First-principles data

1. N on O's site in amorphous In-Zn oxide (In:Zn = 2:1), at an O site originally bonded to In at 2.05 Å, In at 2.10 Å, In at 2.20 Å, In at 2.34 Å: DD-PBE0 (remark: a learned potential made the glass; not checked against measurements, and a related check on crystals missed; a single hole may be bound too weakly; one site in one model) effective correlation energy U -0.36 eV
2. near-interfacial O_i defect in an a-Al₂O₃/a-InGaZn₄O₇ stack, 0.3 Å into the amorphous Al2O3 from interface 2, bonded to 1 Al + 1 O at charge 0, bonded to 2 Al + 1 Ga at charge -2: HISS (remark: one site in one model; not converged with the cell's size; the same calculation in HSE06 missed its lab check) effective correlation energy U (charge -1) -0.56 eV
3. vacant N site near the interface of Si₃N₄ on both polar faces of GaN, 3.3-Å depth in GaN relative to interface 2, (0001̄) (N-polar) GaN face adjoining Si₃N₄, bonded to 4 Ga atoms: r²SCAN (remark: one site in one model; the same calculation in HSE06 missed its lab check) effective correlation energy U (charge +2) 0.01 eV, effective correlation energy U (charge +1) 2.15 eV, effective correlation energy U (charge 0) 0.15 eV
4. O vacancy close to the Si(001)/Si₄O₅N₂ interface, a-Si₄O₅N₂ side, 1.3 Å from interface 2, site with 2 Si nearest neighbors: r²SCAN (remark: one site in one model; the same calculation in HSE06 missed its lab check) effective correlation energy U (charge +1) -1.42 eV
5. near-interfacial O_i defect in an a-HfO₂/a-In₃GaZn₂O₈ stack, 1.8 Å into the amorphous In3GaZn2O8 from interface 1, bonded to 1 Hf + 1 In + 1 O at charge +2, bonded to 2 Hf + 1 Zn at charge -2: HSE06 (remark: one site in one model; its depth differs with its charge; this method missed its lab check) effective correlation energy U (charge +1) 0.72 eV, effective correlation energy U (charge 0) 1.76 eV, effective correlation energy U (charge -1) -0.79 eV
6. near-interfacial H_i defect in an a-Al₂O₃/a-InGa₃Zn₂O₈ stack, d = 1.4 Å from interface 2 into a-InGa₃Zn₂O₈, bonding: 1 O (q = +1), 2 Ga (q = -1): HISS (remark: one site in one model; the same calculation in HSE06 missed its lab check) effective correlation energy U (charge 0) -3.25 eV
7. Ga vacancy near the interface of Al2O3 on GaN(0001), 4.2 Å into the GaN from interface 2 (N-face (0001̄) GaN against Al₂O₃), site bonded to 4 N: r²SCAN (remark: one site in one model; the defect moves or rebonds away from this site; includes a wider rearrangement of the stack; not converged with the cell's size; a broken-symmetry spin state; the same calculation in HSE06 missed its lab check) effective correlation energy U (charge +2) -0.50 eV, effective correlation energy U (charge +1) -0.11 eV
8. oxygen vacancy near the a-Al₂O₃/a-SiO₂ interface, 0.5 Å from interface 1 in a-SiO₂, coordinated by 1 Al and 1 Si: r²SCAN (remark: one site in one model; the same calculation in HSE06 missed its lab check) effective correlation energy U (charge +1) -0.93 eV
9. N on O's site in amorphous InGaZnO4 of low density (5.53 g/cm³), at an O site originally bonded to Ga at 1.87 Å, In at 2.11 Å, In at 2.24 Å, In at 2.42 Å: DD-PBE0 (remark: a learned potential made the glass; not checked against measurements, and a related check on crystals missed; a single hole may be bound too weakly; one site in one model; includes a lasting rearrangement of the glass) effective correlation energy U -0.83 eV
10. near-interfacial H_i defect in an a-Al₂O₃/a-In₃GaZn₂O₈ stack, d = 0.2 Å from interface 2 into a-Al₂O₃, bonding: 1 O (q = +1), 1 Ga (q = -1): TASK (remark: one site in one model; the H stays a proton, with its electrons on the stack's own atoms; the same calculation in HSE06 missed its lab check) effective correlation energy U (charge 0) -3.14 eV
11. N occupying the oxygen site in amorphous 1:1:4 In-Ga-Zn oxide, O site originally coordinated by Ga (1.83 Å), Zn (1.98 Å) and In (2.05 Å): HSE06 (remark: a learned potential made the glass; not checked against measurements, and a related check on crystals missed; a single hole may be bound too weakly; one site in one model) effective correlation energy U 0.15 eV
12. a Si vacancy near the interface of SiO2 on Si(110), 4.7 Å into the Si from interface 1, at a site bonded to 4 Si: r²SCAN (remark: one site in one model; the same calculation in HSE06 missed its lab check) effective correlation energy U (charge -1) 0.34 eV, effective correlation energy U (charge -2) 0.52 eV
13. V_O near the SiO₂/Si₀.₇₅Ge₀.₂₅(001) interface, Si₀.₇₅Ge₀.₂₅ strained to Si, a-SiO₂ side, 4.5 Å from interface 2, site with 2 Si nearest neighbors: r²SCAN (remark: one site in one model; not converged with the cell's size; the same calculation in HSE06 missed its lab check) effective correlation energy U (charge +1) -1.85 eV
14. C dangling bond (backed by three Si, a C adatom on the hollow site) near the interface of SiO2 on the polar faces of 4H-SiC (model 3), depth 0.4 Å in a-SiO₂ from interface 1, on Si-face 4H-SiC (0001): r²SCAN (remark: one site in one model; the same calculation in HSE06 missed its lab check) effective correlation energy U (charge 0) 1.93 eV
15. V_Ga close to the coherent Al₀.₅Ga₀.₅N/GaN(0001) heterointerface, Al₀.₅Ga₀.₅N strained to GaN, interface 2: N-polar GaN(0001̄) in contact with Al₀.₅Ga₀.₅N, site 6.0 Å into Al₀.₅Ga₀.₅N with 4 N neighbours: HISS (remark: one site in one model; a broken-symmetry spin state; the same calculation in HSE06 missed its lab check) effective correlation energy U (charge 0) 0.28 eV
16. oxygen vacancy near the a-HfO₂/a-InGaZn₄O₇ interface, 5.5 Å from interface 1 in a-InGaZn₄O₇, coordinated by 1 In and 3 Zn: r²SCAN (remark: one site in one model; a nearby site is lower; a lower state of another sort isn't counted; not converged with the cell's size; a lower structure may be missing; the same calculation in HSE06 missed its lab check) effective correlation energy U (charge +1) -0.55 eV
17. interstitial O in amorphous In-Ga-Zn-O with an In:Ga:Zn atomic ratio of 4:1:1, site geometry at q = 0: peroxide, O(1)–In 2.21, 2.24 Å, O(2)–In 2.16, 2.19, 2.36 Å: DD-PBE0 (remark: a learned potential made the glass; not checked against measurements, and a related check on crystals missed; a single hole may be bound too weakly; one site in one model; includes a lasting rearrangement of the glass) effective correlation energy U -0.80 eV
18. molecular O₂ interstitial defect in amorphous InZnO (In/Zn = 5/1), sites beside voids, averaged: HSE06 (remark: a learned potential made the glass; not checked against measurements, and a related check on crystals missed) effective correlation energy U 0.45 eV
19. amorphous gallium zinc oxide (Ga:Zn = 2:1 in atomic ratio) with interstitial oxygen, at a site where it rests at charge 0 as a peroxide ion, with O bonded to Ga at 1.89 Å, Ga at 2.00 Å, Zn at 2.45 Å, and O bonded to Zn at 1.97 Å, Ga at 2.07 Å: HSE06 (relaxed in HSE06) (remark: a learned potential made the glass; not checked against measurements, and a related check on crystals missed; one site in one model) effective correlation energy U -0.94 eV
20. interstitial O in amorphous In-Ga-Zn oxide (In:Ga:Zn = 5:1:6), at a site where it rests at charge 0 as a peroxide ion, with O bonded to Ga at 1.88 Å, In at 2.37 Å, and O bonded to Zn at 2.01 Å, Zn at 2.12 Å, In at 2.36 Å: DD-PBE0 (remark: a learned potential made the glass; not checked against measurements, and a related check on crystals missed; a single hole may be bound too weakly; one site in one model; includes a lasting rearrangement of the glass) effective correlation energy U 0.26 eV
21. near-interfacial V_O center in the Al₂O₃ (amorphous)/β-Ga₂O₃(2̄01) stack, 6.0 Å into the β-Ga2O3 from interface 2, at a site bonded to 4 Ga: r²SCAN (remark: one site in one model; the same calculation in HSE06 missed its lab check) effective correlation energy U (charge +1) -1.20 eV
22. O-site N dopant in a-Ga₂O₃, mean across sites: HISS (remark: a learned potential made the glass; not checked against measurements, and a related check on crystals missed; a single hole may be bound too weakly) effective correlation energy U 0.33 eV
23. self-trapped holes (a peroxide at charge +2) in amorphous In-Zn oxide (In:Zn = 1:2), on atoms within a few Å of an O site at the top of the valence band, originally bonded to Zn at 1.89 Å, Zn at 2.00 Å, In at 2.17 Å, In at 2.51 Å: DD-PBE0 (remark: a learned potential made the glass; not checked against measurements, and a related check on crystals missed; a single hole may be bound too weakly; one site in one model; includes a lasting rearrangement of the glass) effective correlation energy U -0.62 eV
24. N on O's site in amorphous Ga-Zn oxide (Ga:Zn = 1:5), mean over 5 sites with 4 Zn around the replaced O: HSE06 (remark: a learned potential made the glass; not checked against measurements, and a related check on crystals missed; a single hole may be bound too weakly) effective correlation energy U 0.25 eV